{"compound": "PtSi", "space_group": "Pnma", "system": "(001) surface, outer planes as cut: Pt/Pt/Si/Si at depths of 0.0/0.7/1.3/2.3 Å, axes: 5.7 × 3.6 × 6.0 Å", "method": "rev-vdW-DF2", "remark": "not checked against measurements", "electron work function [eV]": 5.2, "observed": "PtSi (Pnma): work function 5.4 eV (approximate mid-value of reported values)"}
{"compound": "single pseudomorphic atomic layer of Co on Cu(111)", "method": "r2SCAN+rVV10", "remark": "the added element's arrangement is assumed", "electron work function [eV]": 5.3}